an O vacancy in a stack of amorphous HfO2 and amorphous SiO2 between TiN(001) electrodes with 1.7 more O per nm², 2.0 Å from the electrode's outer plane at interface 2 (with the amorphous SiO2), at a site bonded to 1 Si + 1 Ti, 8.6×10¹³ per cm² / r2SCAN (remark: one site in one model; only its sign was checked against measurements) / change in electron barrier height, ΔΦB,n (positive = higher EWF): 0.19 eV
Ta vacancy in a stack of monoclinic HfO2(001) between TaC(001) electrodes, interface 1, first electrode layer from the oxide, 5 carbon and 1 oxygen neighbours, N = 7.5×10¹³ cm⁻² / r2SCAN (remark: one site in one model; only its sign was checked against measurements) / change in electron barrier height, ΔΦB,n (positive = higher EWF): 0.15 eV
Al_Hf substitutional defect in the Pt(111)/m-HfO2(010)/Pt(111) heterostructure, in monoclinic HfO2, 3.1 Å from the outermost electrode layer at interface 1, site with 7 O nearest neighbours, areal density 9.4×10¹³ cm⁻² / PBEsol (remark: one site in one model; the defect moves or rebonds away from this site; only its sign was checked against measurements) / change in electron barrier height, ΔΦB,n (positive = higher EWF): 0.09 eV
Si on Hf's site in a stack of monoclinic HfO2(010) between W(110) electrodes, 2.8 Å from the electrode's outer plane at interface 1, at a site bonded to 5 O, 9.4×10¹³ per cm² / HSE06 (remark: one site in one model; includes another atom's leaving its site; only its sign was checked against measurements) / change in electron barrier height, ΔΦB,n (positive = higher EWF): -0.03 eV
Cl_O substitutional defect in an Ru(0001)/amorphous Al2O3/Ru(0001) metal-insulator-metal stack, d = 2.0 Å from the electrode's outermost plane, interface 1, 2 Al + 1 Ru coordination, 10.5×10¹³ cm^-2 / r2SCAN (remark: one site in one model; the defect moves or rebonds away from this site; only its sign was checked against measurements) / change in electron barrier height, ΔΦB,n (positive = higher EWF): -0.51 eV
Si on Ti's site in a stack of monoclinic HfO2(010) between TiN(001) electrodes, interface 1, first electrode layer from the oxide, 5 nitrogen and 1 oxygen neighbours, N = 9.4×10¹³ cm⁻² / r2SCAN (remark: one site in one model; only its sign was checked against measurements) / change in electron barrier height, ΔΦB,n (positive = higher EWF): -0.09 eV
F on N's site in a stack of monoclinic ZrO2(010) between TiN(001) electrodes with 5.5 more O per nm², outermost electrode layer at interface 1, site coordinated by 5 Ti, 9.2×10¹³ cm⁻² / PBEsol (remark: one site in one model; only its sign was checked against measurements) / change in electron barrier height, ΔΦB,n (positive = higher EWF): -0.04 eV
interstitial C in a stack of monoclinic HfO2(001) between Ti3AlC(001) electrodes, in the electrode's outer plane at interface 1, 7.5×10¹³ per cm² / LAK (remark: one site in one model; only its sign was checked against measurements) / change in electron barrier height, ΔΦB,n (positive = higher EWF): 0.03 eV
interstitial C atom in a symmetric Mo(110)/amorphous Al2O3/Mo(110) structure, 1.3 Å from the outermost atomic plane of the electrode at interface 1, 8.9×10¹³ cm⁻² / HSE06 (remark: one site in one model; includes a wider rearrangement of the stack; another form of the defect shifts it differently; only its sign was checked against measurements) / change in electron barrier height, ΔΦB,n (positive = higher EWF): -0.24 eV
V_N in a TiN(001)-electrode stack of amorphous Al2O3, 4.2 Å deep in the electrode from interface 1, site with 6 Ti nearest neighbours, areal density 8.6×10¹³ cm⁻² / r2SCAN (remark: one site in one model; only its sign was checked against measurements) / change in electron barrier height, ΔΦB,n (positive = higher EWF): 0.02 eV
H in place of O in the W(001)/Hf0.5Zr0.5O2 (orthorhombic)/W(001) heterostructure, d = 1.9 Å from the electrode's outermost plane, interface 1, 2 Hf + 1 W coordination, 7.5×10¹³ cm^-2 / LAK (remark: one site in one model; only its sign was checked against measurements) / change in electron barrier height, ΔΦB,n (positive = higher EWF): 0.03 eV
interstitial O in a stack of amorphous HfO2 between TaN(001) electrodes with 4.8 more O per nm², 2.2 Å from the electrode's outer plane at interface 1, 8.0×10¹³ per cm² / PBEsol (remark: one site in one model; only its sign was checked against measurements) / change in electron barrier height, ΔΦB,n (positive = higher EWF): 0.12 eV